1. rhombohedral RbScIn2I6 (R3, rhombohedral): DFT-PBEsol heat of formation -1.12 eV/atom
2. tetragonal MoGeSi (P4/mmm, tetragonal): optB88-vdW (remark: doubtful: it includes the strain energy of another functional's geometry) heat of formation -0.06 eV/atom
3. cubic CoS (F-43m, cubic): WC heat of formation -0.44 eV/atom [experiment: CoS (α): formation enthalpy = -19.8 kcal/mol, or -0.429 eV/atom (298 K)]
4. monoclinic Cd4Hg2Se2Te3S (C2, monoclinic): SevenNet-0+D3(BJ) (machine-learned potential) heat of formation -0.35 eV/atom
5. GaAl4As2Bi3 (I-4m2): DFT-PBEsol heat of formation -0.03 eV/atom
6. ZrZnAl2 (P4/mmm): optB88-vdW heat of formation -0.48 eV/atom
7. rhombohedral VSTe (R-3m, rhombohedral): rev-vdW-DF2 (remark: doubtful: it includes the strain energy of another functional's geometry) heat of formation -0.66 eV/atom
8. rhombohedral KCd2BO3BrCl (R3, rhombohedral): DFT (LDA) (remark: doubtful: it includes the strain energy of another functional's geometry) heat of formation -1.79 eV/atom
9. rhombohedral Cu3TaS3Te (R3m, rhombohedral): DFT-PBEsol heat of formation -0.54 eV/atom
10. monoclinic Mg3HfZr2N6 (C2/m, monoclinic): DFT-PBEsol heat of formation -1.51 eV/atom
11. Ra2ZnF6 (P-3m1): DFT (r2SCAN) heat of formation -3.61 eV/atom
12. tetragonal BaLu3 (P4/mmm, tetragonal): PET-MAD-S 1.6 (machine-learned potential) heat of formation 0.19 eV/atom
13. tetragonal WNi3Ga2 (P4/mmm, tetragonal): AM05 heat of formation -0.29 eV/atom
14. AuAg2In (Pmmm): DFT (LDA) (remark: doubtful: it includes the strain energy of another functional's geometry) heat of formation -0.10 eV/atom
15. hexagonal ordered Mg2PdGa0.5Al0.5 (P-6m2, hexagonal): LAK (remark: doubtful: it includes the strain energy of another functional's geometry) heat of formation -0.43 eV/atom
16. Ti6Ga2O (P-3m1): MACE-MPA-0 (machine-learned potential) heat of formation -0.93 eV/atom